In₃IrNb₁₂ (#47) by DFT-r2SCAN → Vzz at the Ir nucleus 2.68 ×10²¹ V/m², ηQ(Ir) 0.08, absolute value of eQV_zz/h at the iridium nucleus 52.8 MHz, position of the highest-frequency peak in the iridium NQR spectrum 26.4 MHz
RhNi₅Co₆ (#65) by r2SCAN+SOC → MAE density 0.13 MJ/m³, anisotropy energy E_ani 0.0096 meV per magnetic atom, magnetic anisotropy field HK 0.23 T, dimensionless magnetic hardness (κ) 0.28, upper limit of the energy product 216 kJ/m³
MnFe3Si4 (R3) by r2SCAN+SOC → MAE density 0.27 MJ/m³, anisotropy energy E_ani 0.037 meV per magnetic atom, magnetic anisotropy field HK 0.99 T, dimensionless magnetic hardness (κ) 0.86, upper limit of the energy product 91 kJ/m³
RhSbS₃ (#62), Te_Sb by DFT-HSE06 (remark: further charges may be stable) → charge-state transition level (+/-) referenced to the VBM 0.64 eV, charge-state transition level (+/-) under the CBM 0.60 eV
VHf₃S₈ (#12) by r2SCAN+rVV10 → Hf-5d N(EF) per eV per Hf atom 0.011, V-3d N(EF) per eV per V atom 0.40, S-3p N(EF) per eV per S atom 0.051
Ge₇Si₂₅ (#1) by r2SCAN+SOC (remark: The undoped crystal's own electrons and holes change the coefficient by 10 μV/K or more up to 10¹⁹ per cm³ at 900 K, and the second set's often at heavier doping and lower temperature too. Those values hang on the gap, and on giving electrons and holes the same relaxation time. r2SCAN usually makes a gap too narrow. HSE06 gives these bands a gap of 1.04 eV) → thermoelectric power of the undoped crystal at 900 K with density-of-states scattering 83 uV/K
HgAg₂GeS₄ (#7) by GW (G0W0@r2SCAN) → calculated minimum direct band gap 1.72 eV, calculated E_gap with SO coupling 1.69 eV, calculated min. direct gap (incl. SOC) 1.69 eV
Au₃Pt₂Ba₈ (#12) by DFT-r2SCAN → Vzz at the Pt nucleus -4.52 ×10²¹ V/m², ηQ(Pt) 0.73
Fe₂K₃O₄ (#43) by r2SCAN+U → root-mean-square displacement of K along one axis at 298 K 0.130 angstrom, root-mean-square displacement of Fe along one axis at 298 K 0.084 angstrom, root-mean-square displacement of O along one axis at 298 K 0.107 angstrom
Sr5IrSnN2 (P4/mmm), 193Ir Mössbauer spectrum by r2SCAN+rVV10 → Ir quadrupole splitting -11.05 mm/s, Vzz at the Ir nucleus -71.6 ×10²¹ V/m², ηQ(Ir) 0.00
6-MnP4 (P-1) by r2SCAN+SOC (remark: The undoped crystal's own electrons and holes change the coefficient by 10 μV/K or more up to 10¹⁸ per cm³ at 600 K and up to 10¹⁹ at 900 K, and the second set's often at heavier doping and lower temperature too. Those values hang on the gap, and on giving electrons and holes the same relaxation time. r2SCAN usually makes a gap too narrow) → intrinsic electron or hole concentration at 300 K 1.8e+14 cm^-3
Sc2MnGe2 (P4/mbm) by r2SCAN+SOC → MAE density 0.34 MJ/m³, anisotropy energy E_ani 0.19 meV per magnetic atom
TlAu₃Rb₂ (#51), hole carriers by HSE06+SOC → thermoelectric power at 600 K and a carrier density of 1e+21 cm⁻³ 6 uV/K
IrNiTiSc (#216), Mössbauer hyperfine parameters of 193Ir by DFT-r2SCAN → Ir quadrupole splitting 0.03 mm/s, Vzz at the Ir nucleus 0.176 ×10²¹ V/m², ηQ(Ir) 0.00
Ir₄ZrMg₃ (#123), Mössbauer hyperfine parameters of 193Ir by DFT-r2SCAN → Ir quadrupole splitting -0.83 mm/s, Vzz at the Ir nucleus -4.83 ×10²¹ V/m², ηQ(Ir) 0.86
amorphous Sr₀.₇Sc₀.₃O₁.₁₅/GaN by DFT-r2SCAN (remark: a learned potential made the glass) → dielectric film density 4.094 g/cm³, electronic contribution to the insulator's dielectric constant 3.375